Simulation summary

Cd incorporated on the Mg sublattice (Cd(Mg)) (site 3 of 3) in Ba₂Mg₄Sn₃Ge (C222) (1 in 12) was studied in DFT-HSE06, where its substitution energy equals 0.20 eV.
the InGa₃Al₂N₆(100) surface (C2) (9.6 Å film) was studied in r2SCAN+D3(BJ), where its ionization potential equals 5.88 eV.
Within DFT-HSE06, a (110) thin film of TiAuZn₂ (about 9 Å thick, with Ag for the outermost Zn) is found to have a work function of 4.48 eV.
Au3Ag2 (I4/mmm) was studied in HSE12, where its density of states within about 0.4 eV of the Fermi level equals 0.202 states/eV per atom.
the PtCuAl₃(112̄0) surface (P3m1) (4.2 Å film) was studied in AM05, where its density of states within about 0.2 eV of the Fermi level equals 0.387 states/eV per atom.
Na2Li2SrP2 (R-3m) was studied in DFT-r2SCAN, where its mean electron effective mass equals 0.42 electron masses.
Within HISS, Sn incorporated on the Al sublattice (Sn(Al)) in K₂H₂AlOF₅ (Cmcm) (1 in 4) (remark: doubtful: differences from other cells or methods may come from unequal k-meshes, smearings or other settings) is found to have a largest spin moment on one atom of 0.273 μB.
A (001) thin film of Ni₄ZnO₅ (about 7 Å thick ({110} on the underlying cubic axes), with Co for the outermost Ni) was studied in PBEsol+U, where its density of states within about 0.2 eV of the Fermi level equals 0.660 states/eV per atom, its spin polarisation near the Fermi level equals -81.78 % and its largest spin moment on one atom equals 2.639 μB.
L12 TiCo₃ (Pm3̄m) was studied in SOGGA11 (remark: doubtful), where its density of states within about 0.4 eV of the Fermi level equals 1.493 states/eV per atom, its spin polarisation near the Fermi level equals -0.90 % and its largest spin moment on one atom equals 0.017 μB.
Within DFT-r2SCAN, a (100) thin film of YMn₂GeSi (about 8 Å thick, with Fe for the outermost Mn) is found to have a net magnetic moment of 1.01 μB per atom.
When Sn (I41/amd) is measured, the work function is 4.3 eV (clean surface). Within DFT-PBEsol, the (110) surface plane of Sn (tin) (Pa3̄) (6.4 Å film) (remark: doubtful: the cells may differ in a second way, such as a distortion that only some of them made, so their differences needn't come from the stated change) is found to have a work function of 4.21 eV.
Within DFT-HSE06, the Co₂CuSn₄(0001) surface (R3̄m) (8.7 Å film) is found to have a computed band gap of 0.00 eV.
Within PET-MAD-S 1.6 (machine-learned potential), a neutral Mg-site vacancy (V(Mg)) (next to 8 Au and 6 Mg) in Mg₅Au₆Ga (C2/m) (24-atom cell, from the pure elements) is found to have a formation energy of 1.52 eV.
Within r2SCAN+rVV10, a neutral Mo-site vacancy (v(Mo)) (site 1 of 2) in WMo₂VTe₈ (P3m1) (36-atom cell) (remark: doubtful: the moment doesn't fit the electron count, so bands are partly filled on this k-mesh) is found to have a net spin moment of the cell of 3.647 μB and a largest spin moment on one atom of 1.234 μB.
Within r2SCAN+rVV10, the Ni₆In₂C(111) surface (Fm3̄m) (17.3 Å film) is found to have a computed band gap of 0.00 eV.
Within PET-MAD-S 1.6 (machine-learned potential), the Cs₂Ga₃(101) surface (I4/mmm) (11.6 Å film) is found to have a surface energy of 0.19 J/m².
the WPd₁₂(001) surface (Im3̄) (3.7 Å film) was studied in HSEsol (remark: doubtful: it includes the strain energy of another functional's geometry), where its surface energy equals 1.92 J/m².
Within DFT-r2SCAN, Y₂Ni₄CuAs₃ (P4̄m2) is found to have a lattice constant a of 4.022 Å and a lattice constant c of 9.498 Å.
Within DD-r2SCANH+SOC, Ag₂TaNbO₆ (P4/mmm) is found to have a computed band gap of 3.33 eV.
A neutral Hg-on-Zn antisite defect (Hg(Zn)) (site 3 of 3) in Hg₂Zn₃Se₂Te₃ (Cm) (30-atom cell, from the pure elements) was studied in DFT-r2SCAN, where its formation energy equals 0.96 eV.
Within HSEsol, Sb₂OS₂ (antimony oxysulfide) (Cmc2₁) is found to have a computed smallest direct gap of 1.087 eV.
Within DFT-PBEsol, a neutral N-site vacancy (V(N)) in U₂N₂Te (P3̄m1) (30-atom cell, from the pure elements) is found to have a formation energy of 4.10 eV.
Bi incorporated on the Nb sublattice (Bi(Nb)) in Cs₂NbBr₂I₄ (I4/mmm) (1 in 4) was studied in DFT-r2SCAN, where its density of states within about 0.4 eV of the Fermi level equals 0.594 states/eV per atom.
A (110) thin film of MgLaNiAl (about 8 Å thick (on the ordered crystal's own axes), with Tl for the outermost Al) was studied in WC, where its density of states within about 0.2 eV of the Fermi level equals 0.773 states/eV per atom.